Calculated properties

| Compound | Case | Theory | Remark | Result |
|---|---|---|---|---|
| rearranged form of amorphous Al2O3 with OH, then modified (added HCl: 3.6 per nm²) | recoil ejection of Cl from the surface, kick along the outward normal to the Cl atom, which has no covalent bonds to the surface and is outermost, 1.11 nm² cell at 0 K, one trajectory after a recoil of 6.957 eV | r²SCAN molecular dynamics | a learned potential made the glass | displacement of Cl along the outward surface normal after 68.68 fs 3.52 angstrom; displacement of Cl along the outward surface normal after 82.18 fs 4.05 angstrom; displacement of Cl along the outward surface normal after 95.68 fs 4.55 angstrom |
| Ge(100)-(2×1) with Cl-saturated dimers (1 Cl on each dimer Ge) | recoil ejection of Cl from the surface, outermost Cl held by 1 Cl-Ge bond to the surface, knocked at 25° to the outward normal with a random open azimuth, 4.607 eV recoil, single trajectory, 1.28 nm² slab cell, 0 K | r²SCAN molecular dynamics | - | displacement of Cl along the outward surface normal after 12.36 fs 0.53 angstrom; displacement of Cl along the outward surface normal after 27.53 fs 1.06 angstrom; displacement of Cl along the outward surface normal after 46.31 fs 1.54 angstrom; displacement of Cl along the outward surface normal after 73.13 fs 2.02 angstrom; displacement of Cl along the outward surface normal after 108.07 fs 2.52 angstrom |